{"formula": "reaction Al(CH3)(Cp)* → Al(CH3)* + (Cp)* on Al/Sc-terminated Al3Sc(111)", "xc": "r2SCAN+rVV10//rev-vdW-DF2", "remark": "the same calculation in rev-vdW-DF2 missed its lab check", "intrinsic activation energy of the surface step, from the adsorbed reactant [eV]": 0.12}
{"formula": "ethylenediamine-assisted hydrolysis of the Si–Si bond in the silicon cluster model SiH(SiH3)2-SiH3 in aqueous solution", "case": "3 further explicit waters, etchant at 1 mol/L, associative path", "xc": "r2SCAN-D4/SMD//B3LYP-D4", "remark": "this method missed its lab check", "free energy of activation ΔG_act (25 °C, max. rise from reactants or any prior minimum) [kJ mol⁻¹]": 70.8, "log10 of the pseudo-first-order Eyring rate constant per bond in s⁻¹ at 25 °C and 1 mol/L etchant": 0.4}
{"formula": "HfO2 in the tetragonal P42/nmc phase with 12.5% lanthanum and 12.5% tantalum substitution on the cation sublattice", "case": "stress-free, one quasi-random Hf24La4Ta4O64 cell", "xc": "r2SCAN+rVV10", "remark": "the tetragonal cell is distorted, and is tetragonal only on average", "average effective coordination number of O": 3.1, "average bond distance of O to its bonded neighbors [Å]": 2.126}
{"formula": "clean RuAl(110)", "case": "surface Ru atom (bonded to H, 6 Al and 4 Ru, and to As of the adsorbate; 0.1 Å above the adsorbate-free surface's top heavy atom; one of 2 alike) beside reacted AsH3 (split into AsH (on Al and Ru) and 2 × H (on Ru)), coverage 1.00 per nm²", "xc": "PBEsol ΔSCF on r2SCAN+rVV10 geometries", "remark": "its lab check passed, but had no case like this; its calibration, in a metal, may not carry over; other products may be lower", "Ru 3d5/2 BE (vs. EF, one-point calibration to experiment) [eV]": 278.99}